DFT results

Within revTPSS, hexagonal CdHgTe₂ in P6̄m2 is found to have a volume per atom of 34.7 Å³/atom.